First-principles data

the second transition state in the aqueous cleavage of the Si-O bond of Si(CH2CH2CF3)(CH3)2-OSiH3 (a cluster model of a silylated oxide or low-k film) by OH⁻, 3 further explicit waters, etchant at 1 mol/L, associative path; at this point: Si-O breaks | ωB97M-V/SMD//B3LYP-D4 | Si-O Wiberg bond order (bond to the leaving group) 0.20 | intrinsic atomic orbital charge on the central Si 1.52 e | intrinsic atomic orbital charge on the leaving O -1.06 e